ZrNb3C4 (R-3m) | r²SCAN | shear elastic modulus: 205 GPa | Young's modulus (Y): 498 GPa
Zr8CO3 (C2/m) | r²SCAN | shear elastic modulus: 89 GPa | Young's modulus (Y): 225 GPa
La3MoO6 (R-3) | r²SCAN+U | shear elastic modulus: 39 GPa | Young's modulus (Y): 105 GPa
In2SiS3 (P-1) | r²SCAN+rVV10 | shear elastic modulus: 9 GPa | Young's modulus (Y): 23 GPa
NaGaGeS4 (P21/c) | r²SCAN+rVV10 | shear elastic modulus: 9 GPa | Young's modulus (Y): 23 GPa
Ni2Te4I (C2) | r²SCAN+rVV10 | shear elastic modulus: 18 GPa | Young's modulus (Y): 46 GPa
V4AlC3 MAX phase (P63/mmc) | r²SCAN | shear elastic modulus: 178 GPa | Young's modulus (Y): 425 GPa
Sb2S (P21/m) | r²SCAN+D4 | shear elastic modulus: 11 GPa | Young's modulus (Y): 27 GPa